Simulation summary

With PBEsol, we obtain for a (100)-oriented HfGeO4 surface in Cmmm, #65 (6.5 Å thick film) an average nearest-neighbor distance of 1.891 Å, a separation of the film's two opposite outermost atomic planes of 6.293 Å and a smallest interatomic separation of 1.776 Å. Calculations on a freestanding sheet of W2MoTe2S2Se2 with r2SCAN yield an average nearest-neighbor distance of 2.501 Å, an out-of-plane distance between the outermost atoms of 3.947 Å, a lattice parameter along the a axis of 3.349 Å, a cell length b of 17.24 Å, a mean S–neighbor distance (3 nearest neighbors) of 2.406 Å and a mean Te–neighbor distance (3 nearest neighbors) of 2.729 Å.